Calculated properties

Formula	System	Theory	Remark	Electron affinity [eV]
MoO3	two-dimensional crystal, biaxial strain ε∥ = +1%	DFT-PBE	-	6.48
In2SeS	sheet	PBE0@PBE	doubtful	3.74
InAl2GaSe6	sheet, +1.2% biaxial strain in its plane	DFT-PBE	doubtful	5.32
Sn2Pb2P2IBr	two-dimensional crystal	r2SCAN+D3(BJ)	doubtful	4.18